According to r²SCAN, ZrCu2Zn10 (space group Fmmm) has a Zr 4d electron count per atom (filled states) of 3.8, a centroid of the occupied Zr 4d PDOS (EF = 0) of -1.81 eV, a Cu 3d electron count per atom (filled states) of 9.8, a centroid of the occupied Cu 3d PDOS (EF = 0) of -3.39 eV, a Zn 3d electron count per atom (filled states) of 10 and a centroid of the occupied Zn 3d PDOS (EF = 0) of -7.69 eV.
At the r²SCAN level, HfNbMn (space group Imma) shows a single-crystal elastic constant C44 of 69.6 GPa, a single-crystal elastic constant C55 of 48.9 GPa and a single-crystal elastic constant C66 of 67.2 GPa.
At the r²SCAN level, Mg2TaNi3Sb3 (space group Cc) shows a formation enthalpy of -0.47 eV/atom.
According to r²SCAN, Y8C3OS3 (space group R-3m) has a ρλ figure of merit along the worst transport axis of 35.3 ×10⁻¹⁶ Ω m².
At the r²SCAN level, Ba6EuCl2F12 (space group P-6) shows a nearest-neighbour Eu–F distance of 2.40 Å, a nearest-neighbour Ba–F distance of 2.59 Å and a nearest-neighbour Ba–Cl distance of 3.31 Å.
According to r²SCAN, ordered Ta0.25Nb0.75Mo (space group Pmmm) has a single-crystal elastic constant C44 of 123 GPa, a single-crystal elastic constant C55 of 57.7 GPa and a single-crystal elastic constant C66 of 58.1 GPa.
At the r2SCAN+rVV10 shifted to the HSE06 gap level, CsUOBr4 (space group C2/m) shows a refractive index in the long-wavelength limit of 1.90, a high-frequency dielectric constant ε∞ of 3.59, a RI at 589 nm of 1.95, a long-wavelength refractive-index anisotropy of 0.126, a refractive-index anisotropy at 589 nm of 0.154 and an Abbe value of 22.
At the r²SCAN level, YCrIn5 (space group P4/mmm) shows an absorption cross section per unit volume of a small sphere in water from 400 to 700 nm of 13 μm²/μm³ and an absorption cross section per unit volume of a small sphere in water from 700 to 1350 nm of 4.7 μm²/μm³.
At the r²SCAN level, Zr3CNS (space group P-3m1) shows an electronic DOS at the Fermi energy of 0.30 per eV per atom.
According to r²SCAN, CaPt4Tl (space group F-43m) has an average Ca Bader charge of 1.45 e, an average Pt Bader charge of -0.48 e and an average Tl Bader charge of 0.46 e.
At the r²SCAN level, KUSbO6 (space group Ima2) shows an electron effective mass me* along the c direction of 13 m0.
At the r2SCAN+rVV10 level, NaBiSe2 (space group R-3m) shows a calculated direct band gap of 1.58 eV and a calculated Eg (with SOC) of 0.88 eV.